Computed values

Within optB88-vdW//rev-vdW-DF2, the reaction AlH(Cp)* → Al(Cp)* + H* on Al/Cu-terminated η2-CuAl(001) (axes b < c < a) (remark: this method puts whole depositions too far uphill) is found to have a reaction energy (each species adsorbed separately) of 0.33 eV.
Within BEEF-vdW on rev-vdW-DF2 geometries, an ordered monolayer of the phosphonic acid C18H39O3P (R-PO(OH)2 → RPO3H* + H*, R = octadecyl, H* on a surface anion) on adsorbate-free rutile-type GeO2(110) (3.74 × 10¹⁴ molecules/cm², 2 per cell) (remark: not checked against measurements; sensitive to the slab's thickness; protons moved, so the layer isn't quite the equation's product) is found to have a reaction energy per molecule (from the uncoated surface and the gas, negative if favourable) of -2.99 eV.
Within r²SCAN molecular dynamics, the Al recoil in aluminum arsenide (F-43m) (17.2 eV PKA bonded to 4 As, 144-atom supercell, 0 K, recoil along [1 1 0.17], 28° from the direction to a bonded neighbor, impact parameter 0.5 Å relative to the Al atom 4.0 Å ahead, single trajectory) is found to have a time of the highest potential energy of 127.1 fs, a distance of the struck atom from its site (at the highest potential energy) of 4.76 Å, a closest Al-Al approach in the cell of 2.34 Å, a closest Al-As approach in the cell of 1.69 Å and a closest As-As approach in the cell of 2.78 Å.
Within PBEsol ΔSCF on r²SCAN+rVV10 geometries, a surface Hf atom (bonded to 3 O and 4 F, and to F of the adsorbate; 2.2 Å below the adsorbate-free surface's top heavy atom) beside intact adsorbed MoF6 on fluorinated monoclinic HfO2(-111), with 18.3 F per nm² (coverage 0.76 per nm²) (remark: its lab check passed, but had no case like this; the surface is metastable, as it has a lower form; a bond of the surface opens; less sure for a transition metal in a compound) is found to have a core-level Hf 4f7/2 binding-energy shift (relative to the substrate's own line) of 1.03 eV.
polar orthorhombic (Pca21) HfO2 with La on 3.12% of the cation sites, Y on 3.12% of the cation sites and compensating vacancies on 1.56% of the O sites (stress-free, one quasi-random Hf30LaYO63 cell, single domain, axis 1 the long one and 3 along the polarization as counted from fluorite) was studied in GGA-PBEsol (remark: not checked against measurements), where its elastic constant C11 equals 369 GPa, its elastic constant C22 equals 367 GPa, its elastic constant C33 equals 366 GPa, its elastic constant C23 equals 121 GPa, its elastic constant C13 equals 114 GPa and its elastic constant C12 equals 144 GPa.
cobalt aluminide (Pm-3m) ((110)[001] shear with a fixed superimposed hydrostatic pressure of 4 GPa, other stresses relaxed to their hydrostatic values, stress and strain in excess of the hydrostatic preload) was studied in GGA-PBEsol (remark: not checked against measurements), where its ideal shear strength (first peak of the true stress) equals 24.5 GPa and its engineering shear strain at the peak stress equals 28 %.
Within LC-ωPBE-D3(BJ)/SMD//B3LYP-D4, the aqueous cleavage of the In-O bond of In(OH)2(H2O)-OZn(OH)(H2O)2 (a cluster model of an oxide of In, Ga, Zn or Sn, such as IGZO or ITO) by H2O2 (keeping its O-O bond) (pathway with the entering group first bound to the metal, at 1 M etchant with 3 more explicit waters) (remark: this method missed its lab check; the change with temperature is unreliable; the metal has fewer neighbors than in many solids, so may react far more easily than its film; the metal may hold too few waters; ωB97M-V's barriers on metals are below measured ones; forms with a further bridge, which can be much lower, were left out) is found to have a log10 of the Eyring rate per bond in s⁻¹ (80 °C, 1 mol/L of etchant) of 6.8.
Within HSE06 ΔSCF on r²SCAN+rVV10 geometries, a C atom (bonded to 3 H and C) of intact adsorbed Si(nPr)Cl3 on hydroxylated (001) face of anatase-phase TiO2 bearing 4.7 terminal OH groups per square nanometer (surface coverage 0.78 nm⁻²) (remark: not checked against measurements; the real surface's full reconstruction is left out) is found to have a core-level C 1s binding-energy shift (relative to C bonded to 3 H and C in gaseous Si(nPr)Cl3) of -0.95 eV.